Simulation summary

crystal & space group & case & method & distance of the deepest anion-vacancy transition level from the closest band edge in HSE06 [eV] & E$_C$ − E$_D$ (HSE06) [eV] \\
\hline
BaThS$_3$ & #62 & S vacancy defect & the study of a defect in HSE06 (on r2SCAN's structures) & 0.54 & 0.13 \\